First-principles data

DFT (PBE) run on MnSb in P63/mmc, (11-20) surface, 4.0 Å film finished: D(E) averaged from about 0.4 eV below to about 0.4 eV above EF = 0.609 states/eV per atom, electron spin polarization in an energy window around EF = -8.72 %, largest on-site spin moment = 3.592 μ_B
DFT-LDA run on Ge₂O₈SiSn in P-1 (remark: doubtful: it includes the strain energy of another functional's geometry) finished: excess enthalpy over a mechanical mixture of P21/c SnGeO₄ and P21/c SiGeO₄ = 37.84 meV/atom